{"compound": "amorphous SiO2 with 4.1 OH per nm²", "system": "etch step (*O)SiF3 + HCl(g) + NH3(g) → *OH + NH3(g) + SiClF3(g) (HCl breaking the last Si-O back bond, with NH3 as the proton's relay; once the site has reacted with 2 HF), at the Si that starts bonded to F at 1.56, F at 1.57, F at 1.57 and O at 1.60 Å, whose 1.60 Å bond breaks, 1.45 nm² cell", "method": "HSE06-D3(BJ)//r2SCAN+rVV10 with a CCSD(T) cluster correction", "remark": "not checked against measurements; one patch of a glass that a learned potential made; one site of one small amorphous model; the product is barely a minimum; the surface is metastable, as it has a lower form", "reaction energy (from the separated reactants to the adsorbed products, before desorption) [eV]": -0.22, "desorption energy of both gaseous products [eV]": 0.64}
{"compound": "GaEt3 adsorbed on amorphous HfO2 with 6.7 F per nm²", "system": "molecular adsorption, coverage 0.84 nm⁻²", "method": "r2SCAN+rVV10", "remark": "one small patch, and a learned potential made the glass; the surface is metastable, as it has a lower form", "deformation energy of the surface [eV]": 0.29, "deformation energy of the adsorbate [eV]": 0.46, "interaction energy of the deformed adsorbate and surface [eV]": -2.22, "nonlocal dispersion term of the adsorption energy [eV]": -0.71}